Computed values

Compound, Space group, System, Theory, HSE06 depth of the defect's deepest level from the nearer band edge [eV]
β-divanadium pentoxide, -, Al_{i} defect, the study of a defect in HSE06 (on r2SCAN+rVV10's structures), 0.76
β-gallium sesquioxide, #12, Mo_{Ga} defect, the study of a defect in HSE06 (on r2SCAN's structures), 1.72